DFT results

Task: estimate the r2SCAN+rVV10 result for the (312) tetragonal ordered CdTe0.2S0.8 surface [I-4].
Answer: surface energy per unit area 0.52 J/m2

Task: estimate the r2SCAN meta-GGA result for the (001) tetragonal Hg2Sr3 surface [P4/mbm].
Answer: surface energy per unit area 0.51 J/m2

Task: estimate the r2SCAN meta-GGA result for the (112) tetragonal Cl2Tl surface [I4_1/a].
Answer: surface energy per unit area 0.11 J/m2

Q: What does r2SCAN meta-GGA give for the (210) surface of Fe8Ir [I4/mmm]?
A: The surface energy per unit area is 2.60 J/m2.